Calculated properties

- AuBi (space group P63/mmc): r2SCAN meta-GGA bulk modulus K 86 GPa
- MoIrCo<sub>5</sub>Al (space group Amm2): MACE-MPA-0 (machine-learned potential) bulk modulus K 203 GPa
- tellurite (tellurium(IV) oxide), -3% (001) biaxial strain: rev-vdW-DF2 (remark: doubtful) hole effective mass m<sub>h</sub>* harmonically averaged over directions 0.874 mₑ
- AuCu5 (space group Pmmn): DFT (PBEsol) DOS near E<sub>F</sub> (about ±0.4 eV) 0.320 states/eV per atom